Task: estimate the ωB97M(2)//PBE0-D3(BJ) result for the gas-phase reaction HCHO → HCO + H (remark: not checked against measurements).
Answer: reaction enthalpy at 298 K 366.3 kJ/mol